1. HfLu2MgO6 (#148): PBEsol lowest ω_opt(Γ) (< 0 if imaginary) 109.3 cm^-1, mean clamped-ion dielectric constant 4.171, direction-averaged lattice contribution to the thermal conductivity at 300 K 7.358 W/mK, κ_ph(300 K) perpendicular to the c axis 9.202 W/mK, κ_ph ∥ c at 300 K 3.671 W/mK, average lattice thermal conductivity of the isotopically pure crystal at 300 K 7.366 W/mK
2. NiPtZr2Ge2 (#115): PET-OMat-S (machine-learned potential) K_0 140 GPa
3. Co2NiAl (P4/mmm): HSE03 DOS within ~0.2 eV of E_F 0.312 states/eV per atom, near-E_F spin polarization -2.21 %, largest single-site spin moment (m_max) 1.994 μ_B
4. YAcRb2S4 (#10), on the lattice of Rb2AcYSe4: PBEsol lowest ω_opt(Γ) (< 0 if imaginary) 43.05 cm^-1, mean clamped-ion dielectric constant 4.559, orientationally averaged refractive index in the long-wavelength limit 2.135
5. InAlPSb (R3m): LAK volume per atom 28.5 Å3/atom
6. AlLuMgO4 (#74), +2% uniaxial strain along [010], other dimensions held: HSE06+BSE n(589 nm) with excitonic effects 1.911
7. NiTa2 (#129): MACE-MPA-0 (machine-learned potential) lowest ω_opt(Γ) (< 0 if imaginary) 77.44 cm^-1
8. Bi6Ga5In (#156), -1% biaxial strain in the (0001) plane: PBEsol (remark: without LO-TO splitting) highest-frequency Γ mode without LO–TO splitting 177 cm^-1
9. Be3ZnTe4 (P-43m): r2SCAN+D3(BJ)-ATM mean clamped-ion dielectric constant 7.141, orientationally averaged refractive index in the long-wavelength limit 2.672, optical birefringence (extraordinary minus ordinary) 0.000
10. lanthanum tantalate (#88), +3.6% biaxial strain in the (001) plane: HSE06 calculated smallest direct gap 6.329 eV, elastic strain energy 25.79 meV atom⁻¹, mean biaxial stress (tension positive) 7.440 GPa
11. SnCs2BrCl3I2 (#42): LDA volume per atom 33.2 Å3/atom
12. Nb2Ta3CN4 (#187): PET-OMat-S (machine-learned potential) volume per atom 11.1 Å3/atom